Calculations on the reaction N-H* + HfCp2Cl2 → N-Hf(C5H5)2Cl* + HCl (HfCp2Cl2 = dichlorobis(cyclopentadienyl)hafnium) on amorphous Si3N4 with 4.3 NH2 and 4.3 NH per nm² (1.16 nm² cell, gas at 10 Pa) with transition-state theory on optB88-vdW//r2SCAN+rVV10 (remark: r2SCAN+rVV10 missed its lab check on sticking probabilities; its edge-sharing tetrahedra may be unusually reactive; one patch of a glass that a learned potential made; the adsorbed and transition states count from slightly different forms of the surface; the adsorbed by-product has given its proton to another atom; the slab has a lower form) yield a log10 of the net rate per site in s⁻¹, ignoring competing reactions (150 °C) of -1.9, a log10 of the net rate per site in s⁻¹, ignoring competing reactions (250 °C) of -1.6, a log10 of the net rate per site in s⁻¹, ignoring competing reactions (350 °C) of -1.5 and a log10 of the net rate per site in s⁻¹, ignoring competing reactions (450 °C) of -1.6.